Calculated properties

Ga4AlIn3Sb8 (P3m1)
functional: DFT (PBE)
formation energy referenced to the P3m1 phases of GaAlSb2 and GaInSb2: 0.196 meV per atom